Calculated properties

TlSe-type TlInTe2 (space group I4/mcm) was studied in PET-OMat-S (machine-learned potential), where its enthalpy of formation equals -0.39 eV atom⁻¹.
Within optB88-vdW, hexagonal Ir3Ti4 (space group P63/m) (remark: doubtful: it includes the strain energy of another functional's geometry) is found to have an enthalpy of formation of -0.76 eV atom⁻¹.
Within TM, Sc4CN (space group C2/m) (remark: doubtful: it includes the strain energy of another functional's geometry) is found to have an enthalpy of formation of -0.95 eV atom⁻¹.
Within TM, hexagonal In3Mg4 (space group P63/m) (remark: doubtful: it includes the strain energy of another functional's geometry) is found to have an enthalpy of formation of -0.07 eV atom⁻¹.
hexagonal Re2U was studied in DFT (LDA) (remark: doubtful: it includes the strain energy of another functional's geometry), where its enthalpy of formation equals 0.11 eV atom⁻¹.
orthorhombic Sn2Cu2La3 (space group Immm) was studied in DFT (PBEsol), where its enthalpy of formation equals -0.52 eV atom⁻¹.
Within hybrid DFT (HSE06), trigonal PbZr2SrBa2O9 (space group P-3m1) is found to have an enthalpy of formation of -2.88 eV atom⁻¹.
rhombohedral Sn4AgNi2 (space group R-3m) was studied in PET-OMat-S (machine-learned potential), where its enthalpy of formation equals -0.16 eV atom⁻¹.